{"formula": "YFI2", "sg": "P63/mmc", "xc": "DFT (LDA)", "volume per atom [A^3/atom]": 26.1}
{"formula": "monoclinic AgCd₂Zn", "sg": "Pm, no. 6", "xc": "DFT-HSE06", "remark": "doubtful", "⟨vF⟩ [10⁵ m/s]": 11.13}
{"formula": "trigonal F₆NiPb₂", "sg": "P-3, no. 147", "xc": "rVV10", "ΘD (elastic) [K]": 262.6}
{"formula": "Re2CoAl3", "sg": "P4/mmm", "xc": "HISS", "calculated electronic band gap [eV]": 0.00}
{"formula": "tetragonal Au₃Mg₂Sc₂Zn", "sg": "P-4m2, no. 115", "xc": "DFT-HSE06", "formation energy [eV atom⁻¹]": -0.65}
{"formula": "hexagonal BiCuO₂", "sg": "P6₃/mmc, no. 194", "xc": "DFT (LDA)", "formation energy [eV atom⁻¹]": -0.99}
{"formula": "Ba3SrAsBiO", "sg": "Imm2", "xc": "DFT-PBEsol", "incompressibility [GPa]": 38}
{"formula": "trigonal ordered PtS₀.₅Se₁.₅", "sg": "P-3m1, no. 164", "xc": "r²SCAN+rVV10", "formation energy [eV atom⁻¹]": -0.46}
{"formula": "tetragonal O₂Zr", "case": "[100], [001] shear strain component = +1.5%", "xc": "DFT-r2SCAN", "strain energy [meV atom⁻¹]": 0.213, "τ [GPa]": 0.406}
{"formula": "Mg4O3F2", "sg": "C2/m", "xc": "DFT-PBEsol", "transverse elastic wave velocity in the polycrystal [km s⁻¹]": 4.799, "ΘD (elastic) [K]": 724.7}
{"formula": "tetragonal CuLi₂", "sg": "I4/mmm, no. 139", "xc": "DFT-PBEsol", "volume per atom [A^3/atom]": 14.1}
{"formula": "CdGeBr6", "sg": "R-3", "xc": "DFT-r2SCAN", "formation energy [eV atom⁻¹]": -0.75}